1. Bi3 In7 Sn2 (space group P2/m, No. 10): r2SCAN+rVV10 real dielectric function ε$_1$(633 nm) -35, absorptive part ε$_2$ of the complex permittivity for 633 nm light 28